Q: What does LAK with a full core hole on r²SCAN geometries give for an O atom (neighbours Ga at 1.87 Å (which has 4 O), Zn at 2.09 Å (3 O), In at 2.09 Å (6 O); 3.26 Å from the defect) at an O vacancy (charge 0; the missing O was bonded to 2 Ga and 1 Zn; nearest metals Ga at 2.3 Å, Zn at 2.7 Å, Ga at 3.1 Å, Ga at 3.2 Å and Zn at 3.5 Å) in amorphous InGaZnO4 (remark: such values missed their lab check; a learned potential made the glass; includes a lasting rearrangement of the glass)?
A: The O K-edge XANES onset shift (same atom, with defect minus without) is -0.84 eV and the O K-edge XAS centroid shift vs. the same atom in the defect-free structure is -0.05 eV.